Within rev-vdW-DF2, solid Gd(thd)3(bipy) (hypothetical molecular crystal, P$\bar{1}$, primitive cell containing 2 f.u., structure prototype: the Dy analog) is found to have a ⟨Gd–O⟩ of 2.341 Å, a ⟨Gd–N⟩ of 2.600 Å, a nearest H–H distance between neighbouring molecules of 2.03 Å, a shortest intermolecular d(C···H) of 2.70 Å and a nearest C–C distance between neighbouring molecules of 3.39 Å.